Task: estimate the AM05+SOC result for tetragonal MnPdLaGe2 (space group I-4m2, No. 119) (+2% biaxial strain in the (110) plane, other dimensions held).
Answer: electronic DOS in a window of about ±0.2 eV centered on the Fermi energy 0.476 states/eV per atom, largest local magnetic moment (spin contribution) 3.558 μB and maximum absolute m_orb over all atomic sites 0.014 μB

Task: estimate the PBEsol result for tetragonal InGeGaTe3 (space group I4mm, No. 107) (+1% biaxial strain in the (100) plane) (remark: doubtful: the average over energy may be far from the value at the Fermi level itself, and can even change the other way).
Answer: electronic DOS in a window of about ±0.2 eV centered on the Fermi energy 0.360 states/eV per atom

Task: estimate the r²SCAN+D3(BJ) result for rhombohedral W3V2Ti2 (space group R-3m, No. 166).
Answer: electronic DOS in a window of about ±0.2 eV centered on the Fermi energy 1.315 states/eV per atom

Q: What does MS2 give for orthorhombic PdIrO4 (space group Cmmm, No. 65) (+2.25% biaxial strain in the (001) plane)?
A: The electronic DOS in a window of about ±0.2 eV centered on the Fermi energy is 0.359 states/eV per atom, the electron spin polarization in an energy window around EF is -8.08 % and the largest local magnetic moment (spin contribution) is 0.598 μB.